Computed values

Crystal & Space group & Functional & Result \\
\hline
Zr3Sn3N8 (zirconium tin nitride) & Imm2 & PBE & direction-averaged hole mass mh (harmonic mean) 0.695 mₑ; arithmetic mean of the Voigt and Reuss shear moduli 79.29 GPa; Hill-averaged Young's modulus 206.8 GPa \\
potassium arsenite & R-3m & PBEsol & direction-averaged hole mass mh (harmonic mean) 2.224 mₑ \\